Calculated properties

rev-vdW-DF2 run on CH3CNC(CH2)CH2 on the Al/Cu-terminated (101) facet of the θ phase of CuAl2 finished: smallest bond length between C of the adsorbate and Al of the surface = 2.03 Å, smallest bond length between N of the adsorbate and Al of the surface = 2.00 Å, smallest bond length between N of the adsorbate and Cu of the surface = 2.19 Å, smallest bond length between C of the adsorbate and Cu of the surface = 2.21 Å, longest C-C bond length in the adsorbate = 1.50 Å, longest carbon-nitrogen bond length in the adsorbate = 1.46 Å